Simulation summary

| Compound | Symmetry | Case | Method | Remark | Result | experimental value |
|---|---|---|---|---|---|---|
| In2N8Sc3Y3 | No. 6 | - | r2SCAN+D3(BJ)-ATM | - | computed largest E_g near the Fermi energy 0.939 eV; computed HOMO-LUMO gap 0.939 eV | - |
| In3N7Sc3Y | No. 8 | tin dopant on an indium site (site 2 of 3), substitution level 1/9 | DFT-PBEsol | - | computed largest E_g near the Fermi energy 1.317 eV; computed HOMO-LUMO gap 0.000 eV | - |
| montebrasite (AlHLiO5P) | - | - | hybrid DFT (HSE06) | - | computed largest E_g near the Fermi energy 7.939 eV; computed HOMO-LUMO gap 7.939 eV | - |
| Pb3S4SeSn2 | No. 5 | - | LC-ωPBE | doubtful: the cells may differ in a second way, such as a distortion that only some of them made, so their differences needn't come from the stated change | computed largest E_g near the Fermi energy 4.268 eV | - |
| AgBi3Br2O4 | No. 38 | lead dopant on a bismuth site (site 2 of 3), substitution level 1/9 | DFT-PBEsol | doubtful: it relaxed to a cell whose proportions differ from the given one's by over 8% | computed largest E_g near the Fermi energy 0.680 eV; computed HOMO-LUMO gap 0.316 eV | - |
| Al4As3GaP2 | No. 160 | neutral antisite arsenic on the gallium sublattice, supercell of 70 atoms | hybrid DFT (HSE06) | - | computed largest E_g near the Fermi energy 1.003 eV; computed HOMO-LUMO gap 0.802 eV | - |
| CuIn5S4Se4 | No. 111 | neutral vacancy on the selenium sublattice, supercell of 28 atoms | DD-r2SCANH | - | computed largest E_g near the Fermi energy 1.500 eV; computed HOMO-LUMO gap 1.500 eV | CuIn5S4Se4 (phase not stated): band gap 1.3 eV (film, spray-pyrolysed) |
| AsCaMg2Sb | No. 156 | - | DFT-PBEsol | - | computed largest E_g near the Fermi energy 0.939 eV; computed HOMO-LUMO gap 0.939 eV | - |